formula & system & method & remark & result \\
\hline
Ge(100)-(2×1), with one OH and one H on each dimer, and every OH on the same side of the row & band of the antisymmetric Hf-Cl stretch of Cl bonded to Hf (one mode per cell) at the reacting site after the step O-H* + HfCl4 → O-HfCl3* + HCl, 1.3 nm² cell & r2SCAN+rVV10 & the product may have lower forms & average length of the stretching bonds 2.410 Å; Cartesian spring constant between the bonded atoms along the internuclear axis 9.1 eV/Å²; fraction of the band's vibrational character from the assigned motion 79 % \\
adsorbate-free Si(100) with tilted dimers in a p(2×2) arrangement & band of the antisymmetric N-C stretch of CH3 bonded to N (mixed with the skeletal bend at Si bonded to N and three Si; rock of CH3 bonded to N; one mode per cell) at the reacting site after the step SiMe3(NMe2) → SiMe3* + NMe2*, cell area 1.2 nm² & rev-vdW-DF2 & the product may have lower forms & average length of the stretching bonds 1.455 Å \\
α-cristobalite SiO$_{2}$(101) slab bearing 4.9 single silanols (≡Si-OH) per square nanometer of surface & band of the antisymmetric Si-O stretch of O bonded to C and Si (mixed with the skeletal bend at Si bonded to C and three O; one mode per cell) at the reacting site after the step O-H* + SiPh(OMe)3 → O-SiPh(OMe)2* + MeOH, cell area 1.6 nm² & rev-vdW-DF2 & the product may have lower forms & average length of the stretching bonds 1.654 Å \\
(0001) surface of β-Si$_{3}$N$_{4}$ bearing 6.0 NH$_{2}$ and 6.0 NH per square nanometer & band of the symmetric N-H stretch of hydrogen-bonded NH2 bonded to Si (one mode per cell) at the reacting site after the step N-H* + MoCl5 → N-MoCl4* + HCl, cell area 1.5 nm² & rev-vdW-DF2 & the product may have lower forms & average length of the stretching bonds 1.025 Å \\
hydroxylated monoclinic HfO$_{2}$(001) slab carrying 7.6 bridging OH groups per square nanometer & band of the Si-O stretch of O bonded to two Hf and Si (mixed with the skeletal bend at Si bonded to three C and O; one mode per cell) at the reacting site after the step O-H* + SiMe3(NMe2) → O-SiMe3* + HNMe2, cell area 1.1 nm² & rev-vdW-DF2 & the product may have lower forms & average length of the stretching bonds 1.683 Å \\
AlN(10-10), with one NH2 on each top Al and one H on each top N & band of the N-C stretch of CH2 bonded to C and N (mixed with the N-C stretch of CH3 bonded to N; skeletal bend at Hf bonded to five N; one mode per cell) at the reacting site after the step N-H* + Hf(NEtMe)4 → N-Hf(NEtMe)3* + HNEtMe, 0.9 nm² cell & r2SCAN+rVV10 & the product may have lower forms & average length of the stretching bonds 1.451 Å \\